Computed values

When CeZr7O16 (P-4m2) is calculated with HSE06, the calculated bandgap is 4.01 eV.
We ran HSE06, without spin-orbit coupling on Mg3ZnO4 (Pm-3m) (light: 220, lifetime: 1, gap: HSE06, bands: semilocal) and found that its calculated band-gap energy (Eg) in the PV cell is 4.23 eV.
When AgIn3As2Te2 (P-4m2) (temperature: 300) is calculated with HSE06 (remark: k-mesh untested), the lattice contribution to the thermal conductivity at 300 K, maximum over all directions (Boltzmann transport, HSE06) is 3.53 W m-1 K-1, the mean phonon thermal conductivity κph at 300 K for isotopically pure material (Boltzmann transport, HSE06) is 2.97 W m-1 K-1, the a-axis lattice thermal conductivity at 300 K (BTE, HSE06) is 3.53 W m-1 K-1, the lattice contribution to the thermal conductivity along b at 300 K (Boltzmann transport, HSE06 hybrid functional) is 3.53 W m-1 K-1 and the c-axis κl at T = 300 K obtained by solving the BTE at the HSE06 level is 1.83 W m-1 K-1.
We ran r²SCAN+rVV10 on Y2Te (I4/mmm) (remark: the magnetic order is undecided) and found that its total magnetic moment per atom is 0.00 μ_B/atom.
We ran r²SCAN+rVV10 on ScAsTe (Pnma) and found that its V/N is 22.2 A^3/atom.
We ran HSE06+D3 on MgGeAs2 (I-42d) and found that its formation enthalpy is -0.30 eV per atom.
When MgZnTe2(102) surface (I-42d) is calculated with r²SCAN+rVV10, the ionisation energy is 5.73 eV.
When Li4GeO4 (Cmcm) is calculated with HSE06, the calculated bandgap is 6.22 eV.